First-principles data

PBEsol run on LaZrPd6 (space group P4/mmm), uniaxially strained by +1.5% along [100] finished: D(E) averaged from about 0.2 eV below to about 0.2 eV above E_F = 0.184 states/eV per atom, strain energy E_s = 2.007 meV per atom, uniaxial stress (+ tensile, − compressive) = 2.553 GPa
rev-vdW-DF2 run on Ba2IrRhSb2F2 (space group P-4m2) finished: D(E) averaged from about 0.2 eV below to about 0.2 eV above E_F = 0.554 states/eV per atom
LDA run on MoCo2NiSi5 (space group Cm), uniaxially strained by +1% along [001] finished: D(E) averaged from about 0.2 eV below to about 0.2 eV above E_F = 0.167 states/eV per atom
r²SCAN run on Zr3In (space group P63/mmc) finished: D(E) averaged from about 0.2 eV below to about 0.2 eV above E_F = 0.880 states/eV per atom
sX-LDA run on SrLaZn2Si2 (space group P-3m1) finished: D(E) averaged from about 0.2 eV below to about 0.2 eV above E_F = 0.396 states/eV per atom
rVV10 run on IrGe (space group C2/m) finished: D(E) averaged from about 0.2 eV below to about 0.2 eV above E_F = 0.365 states/eV per atom
BEEF-vdW run on SiSe (space group F-43m) finished: D(E) averaged from about 0.2 eV below to about 0.2 eV above E_F = 0.371 states/eV per atom, avg. Fermi velocity v_F = 4.952 10⁵ m/s, relative energy E_rel (reference: Cmc21 structure) = 735.9 meV per atom
vdW-DF3-opt2 run on AuPd4 (space group I4/mmm) finished: D(E) averaged from about 0.2 eV below to about 0.2 eV above E_F = 1.735 states/eV per atom
HSE06 run on Ge2Si2C (space group Imm2), -3.6% biaxial strain in the (100) plane finished: D(E) averaged from about 0.2 eV below to about 0.2 eV above E_F = 0.045 states/eV per atom
PBEsol run on RhAg3Cu4 (space group I4/mmm) finished: D(E) averaged from about 0.2 eV below to about 0.2 eV above E_F = 0.326 states/eV per atom, Hill shear modulus = 41.73 GPa, Young's modulus (Voigt–Reuss–Hill average) = 114.9 GPa, elastic constant C11 = 230.7 GPa, elastic constant C12 = 88.71 GPa, elastic constant C13 = 151.5 GPa
r²SCAN run on Al3Se2 (space group R-3m) finished: D(E) averaged from about 0.2 eV below to about 0.2 eV above E_F = 0.288 states/eV per atom, Hill shear modulus = 30.18 GPa, Young's modulus (Voigt–Reuss–Hill average) = 77.54 GPa, elastic constant C11 = 88.44 GPa, elastic constant C12 = 27.13 GPa, elastic constant C13 = 49.16 GPa
r²SCAN run on V2Al5Fe (space group Cmmm), at 10 GPa finished: D(E) averaged from about 0.2 eV below to about 0.2 eV above E_F = 0.300 states/eV per atom, spin polarization near E_F = -65.09 %, largest local spin magnetic moment μ_spin = 2.780 μB
vdW-DF-cx run on PtInPb (space group P4/nmm), with the lattice vectors of PtAlIn finished: D(E) averaged from about 0.2 eV below to about 0.2 eV above E_F = 0.300 states/eV per atom
WC run on Mo5Ag3 (space group C2/m) finished: D(E) averaged from about 0.2 eV below to about 0.2 eV above E_F = 0.868 states/eV per atom
r2SCAN-L run on Sc4GaC2Pb (space group P-6m2) finished: D(E) averaged from about 0.2 eV below to about 0.2 eV above E_F = 0.225 states/eV per atom
r²SCAN run on NbMoRuCu (space group F-43m) finished: D(E) averaged from about 0.2 eV below to about 0.2 eV above E_F = 1.242 states/eV per atom, avg. Fermi velocity v_F = 2.807 10⁵ m/s
PBEsol run on Ru2PtCu4Al3 (space group P3m1) finished: D(E) averaged from about 0.2 eV below to about 0.2 eV above E_F = 0.750 states/eV per atom
PBEsol run on Ta2Ir2Al (space group P4/mbm), with the lattice vectors of Ta2Co2Al finished: D(E) averaged from about 0.2 eV below to about 0.2 eV above E_F = 0.477 states/eV per atom
LDA run on BaLi4P2 (space group Cmmm) finished: D(E) averaged from about 0.2 eV below to about 0.2 eV above E_F = 0.226 states/eV per atom
rMS-RPBEl run on VSeS (space group R-3m), on the lattice of TaSeS finished: D(E) averaged from about 0.2 eV below to about 0.2 eV above E_F = 0.480 states/eV per atom, spin polarization near E_F = 90.95 %, largest local spin magnetic moment μ_spin = 1.295 μB
PBEsol run on ZrIrNiSn (space group R3m), +2.4% uniaxial strain along [11-20] finished: D(E) averaged from about 0.2 eV below to about 0.2 eV above E_F = 0.796 states/eV per atom, avg. Fermi velocity v_F = 2.942 10⁵ m/s, strain energy E_s = 1.683 meV per atom, uniaxial stress (+ tensile, − compressive) = 1.461 GPa
r²SCAN run on CoInSn (space group F-43m) finished: D(E) averaged from about 0.2 eV below to about 0.2 eV above E_F = 0.713 states/eV per atom, avg. Fermi velocity v_F = 5.891 10⁵ m/s, Hill shear modulus = 47.18 GPa, Young's modulus (Voigt–Reuss–Hill average) = 123.2 GPa, elastic constant C11 = 176.6 GPa, elastic constant C12 = 69.87 GPa
SCAN run on WN (space group Pnma) finished: D(E) averaged from about 0.2 eV below to about 0.2 eV above E_F = 0.383 states/eV per atom
rev-vdW-DF2 run on Ti2ReS3Se3 (space group Cm), on the lattice of Hf2ReS3Se3 finished: D(E) averaged from about 0.2 eV below to about 0.2 eV above E_F = 0.330 states/eV per atom